compound, case, functional, remark, dissociation energy at 0 K [eV]
gas-phase dissociation TaCl4(hfac) → TaCl3(hfac) + Cl, hfac: hexafluoroacetylacetonato, r²SCAN-D4//ωB97X-D3(BJ), not checked against measurements, 3.22
gas-phase dissociation SeMe(NEt2) → Se(NEt2) + CH3, -, B2GP-PLYP-D3(BJ)//ωB97X-D3(BJ), not checked against measurements, 2.09